Computed values

Q: What does r2SCAN+U give for SrMn2O5 (space group Cmmm)?
A: The total magnetic moment per atom is 0.0 μB per atom.

Q: What does r²SCAN give for RuP2O7 (space group P21, no. 4)?
A: The total magnetic moment per atom is 0.0 μB per atom.

Task: estimate the r²SCAN result for CoO(OH) (space group Pmn21, no. 31).
Answer: total magnetic moment per atom 0.0 μB per atom

Task: estimate the r2SCAN+rVV10 result for TlHgAuTe2 (space group Pnma).
Answer: total magnetic moment per atom 0.0 μB per atom

Task: estimate the r²SCAN result for UZrN2 (space group I41/amd) (remark: the magnetic order is undecided).
Answer: total magnetic moment per atom 0.4 μB per atom

Task: estimate the r²SCAN result for Ra3MoO6 (space group P-1, no. 2).
Answer: total magnetic moment per atom 0.0 μB per atom

Task: estimate the r2SCAN+U result for Na2NiF5 (space group C2/c, no. 15).
Answer: total magnetic moment per atom 0.0 μB per atom

Q: What does r²SCAN give for Na2ZrF6 (space group P-62m, no. 189)?
A: The total magnetic moment per atom is 0.0 μB per atom.

Q: What does r2SCAN+rVV10 give for FrAs4O6Cl (space group P6/mmm)?
A: The total magnetic moment per atom is 0.0 μB per atom.

Q: What does r2SCAN+D4 give for (As4S6)(AsCl3)(SCl4) (space group P1, no. 1)?
A: The total magnetic moment per atom is 0.0 μB per atom.

Q: What does PBE give for Hf6RuTe2 (space group P-62m, no. 189)?
A: The total magnetic moment per atom is 0.0 μB per atom.

Q: What does HSE06 give for Li2SrMgF6 (space group P1, no. 1)?
A: The total magnetic moment per atom is 0.0 μB per atom.

Q: What does r2SCAN+rVV10 give for Sr11Os4O24 (space group I41/a, no. 88) (remark: the magnetic order is undecided)?
A: The total magnetic moment per atom is 0.1 μB per atom.

Task: estimate the r²SCAN result for Zr2Sn3O10 (space group C2/m).
Answer: total magnetic moment per atom 0.0 μB per atom

Task: estimate the PBE result for Ta3Re2C3 (space group I4/mmm).
Answer: total magnetic moment per atom 0.0 μB per atom

Task: estimate the r2SCAN+rVV10 result for Cs3CuCl5 (space group C2/c, no. 15) (remark: the magnetic order is undecided).
Answer: total magnetic moment per atom 0.1 μB per atom